DFT results

3C-SiC, Cu_i defect, q = +1, n_def = 1 × 10²⁰ cm⁻³, no scattering by free carriers | r²SCAN + T-matrix and Boltzmann transport (remark: this method missed its lab check on dopants that give free carriers; the defect's scattering is probably a little low) | mean defect scattering rate of 2 THz phonons 0.61 ns⁻¹ | mean defect scattering rate of 3 THz phonons 5.9 ns⁻¹ | mean defect scattering rate of 4 THz phonons 80 ns⁻¹ | mean defect scattering rate of 6 THz phonons 110 ns⁻¹ | mean defect scattering rate of 8 THz phonons 61 ns⁻¹ | mean defect scattering rate of 12 THz phonons 74 ns⁻¹